Computed values

* monoclinic RbNbOCl4 in C2, #5: r2SCAN+rVV10 hole eff. mass (3° from a) 1.8 m_e, hole eff. mass (3° from ab-plane normal) 8.5 m_e, hole effective mass along [010] 9.0 m_e